DFT results

1. (11-20) slab in vacuum with 6 cation layers cleaved from bulk wurtzite ZnO (space group P6_3mc), bare: r²SCAN+rVV10 (remark: not checked against measurements; the k-mesh can miss a band edge) average ionization potential of the two surfaces 6.28 eV, mean of the top- and bottom-surface EAs 4.63 eV, calculated band gap E<sub>g</sub> (counting any surface states) 1.65 eV